Calculated properties

* half-Heusler ScNiSb (space group F-43m): r²SCAN hole Fröhlich mass 0.48 m_e, me* (Fröhlich model) 0.98 m_e
* Hf3ZrO8 (space group #2): r²SCAN hole Fröhlich mass 2.8 m_e, me* (Fröhlich model) 1.9 m_e
* zinc-blende beryllium monosulfide (space group #216): r²SCAN hole Fröhlich mass 0.78 m_e, me* (Fröhlich model) 0.39 m_e
* Sr6GaN5 (space group #193): r²SCAN hole Fröhlich mass 2.4 m_e, me* (Fröhlich model) 0.34 m_e
* In3AlN4 (space group #8): r²SCAN hole Fröhlich mass 1.1 m_e, me* (Fröhlich model) 0.11 m_e
* CdZn3Se4 (space group Amm2): r²SCAN hole Fröhlich mass 0.54 m_e, me* (Fröhlich model) 0.12 m_e
* GaAl3P4 (space group #215): r²SCAN hole Fröhlich mass 0.68 m_e, me* (Fröhlich model) 0.64 m_e
* GeSiO4 (space group #82): r²SCAN hole Fröhlich mass 9.2 m_e, me* (Fröhlich model) 0.54 m_e
* BaErCuSe3 (space group #63): r²SCAN hole Fröhlich mass 0.63 m_e, me* (Fröhlich model) 0.58 m_e
* wurtzite-stannite Cu2HgGeS4 (space group Pmn21): r²SCAN hole Fröhlich mass 0.78 m_e, me* (Fröhlich model) 0.095 m_e
* In2TeSe4 (space group I4/m): r²SCAN hole Fröhlich mass 3.0 m_e, me* (Fröhlich model) 0.23 m_e
* Na2TiI6 (space group #14): r²SCAN hole Fröhlich mass 1.1 m_e, me* (Fröhlich model) 1.7 m_e
* SrGa2Se4 (space group Cccm): r²SCAN hole Fröhlich mass 0.81 m_e, me* (Fröhlich model) 0.36 m_e
* Ge3SiO8 (space group #154): r²SCAN hole Fröhlich mass 21 m_e, me* (Fröhlich model) 0.47 m_e
* Cu8GeS6 (space group #31): r²SCAN hole Fröhlich mass 1.2 m_e, me* (Fröhlich model) 0.25 m_e
* rock-salt lead monoselenide (space group #225): r²SCAN hole Fröhlich mass 0.13 m_e, me* (Fröhlich model) 0.15 m_e
* Cd4Te3Se (space group #25): r²SCAN hole Fröhlich mass 0.46 m_e, me* (Fröhlich model) 0.092 m_e
* Ba2AlSbO6 (space group #225): r²SCAN hole Fröhlich mass 1.7 m_e, me* (Fröhlich model) 0.28 m_e
* MgCd3Te4 (space group P-43m): r²SCAN hole Fröhlich mass 0.66 m_e, me* (Fröhlich model) 0.13 m_e
* low-barium disilicate: r²SCAN hole Fröhlich mass 4.5 m_e, me* (Fröhlich model) 0.48 m_e
* Mg3ZnO4 (space group #8): r²SCAN hole Fröhlich mass 3.5 m_e, me* (Fröhlich model) 0.33 m_e
* AgCu3In4Te8 (space group #1): r²SCAN hole Fröhlich mass 0.44 m_e, me* (Fröhlich model) 0.054 m_e
* hexagonal zinc(II) sulfide: r²SCAN hole Fröhlich mass 0.87 m_e, me* (Fröhlich model) 0.20 m_e
* HgZn3Se4 (space group Pmn21): r²SCAN hole Fröhlich mass 0.55 m_e, me* (Fröhlich model) 0.10 m_e
* Cu3TaTe4 (space group P-43m): r²SCAN hole Fröhlich mass 0.48 m_e, me* (Fröhlich model) 1.0 m_e
* chalcopyrite magnesium germanium diarsenide: r²SCAN hole Fröhlich mass 0.28 m_e, me* (Fröhlich model) 0.11 m_e
* InGa7N8 (space group #8): r²SCAN hole Fröhlich mass 1.4 m_e, me* (Fröhlich model) 0.17 m_e
* BaTe3 (space group P-421m): r²SCAN hole Fröhlich mass 1.1 m_e, me* (Fröhlich model) 0.64 m_e
* Cu2CdSiSe4 (space group Pmn21): r²SCAN hole Fröhlich mass 0.71 m_e, me* (Fröhlich model) 0.12 m_e
* CuAu-ordered Ga2AsP: r²SCAN hole Fröhlich mass 0.39 m_e, me* (Fröhlich model) 0.36 m_e
* MgWO4 (space group P2/c): r²SCAN hole Fröhlich mass 2.5 m_e, me* (Fröhlich model) 2.2 m_e
* Cd8Te7Se (space group #216): r²SCAN hole Fröhlich mass 0.55 m_e, me* (Fröhlich model) 0.096 m_e